DFT results

## HfZr2Cr2N5 [C2/m], neutral nitrogen vacancy (next to 2 Cr, 1 Hf and 3 Zr), 30-atom cell
DFT-PBEsol results
mean outward relaxation of the nearest neighbours around the defect: 0.053 Å
maximum change in position of a host atom: 0.100 Å

## Mg6FeO8 [Fm-3m]
DFT-r2SCAN results
electronic density of states near the Fermi level (within about 0.4 eV): 0.106 states/eV per atom
spin polarization near E_F: 39.11 %
largest on-site spin moment: 3.305 Bohr magnetons